DFT results

Q: What does RPBE give for Ga at the symmetric [1-210] tilt grain boundary with (10-12) boundary plane in hcp Ru (areal solute density 1/0.69 nm⁻²) (remark: only its sign in r2SCAN was checked against measurements)?
A: The Δ(2γ_int) per solute atom in the Rice-Wang model, solute at its most stable site on either fracture surface (negative = embrittling) is -1.14 eV.